Formula; Space group; Method; ΔH_f [eV/atom]
Ta₂WRu; No. 225; SevenNet-0 (machine-learned potential); -0.3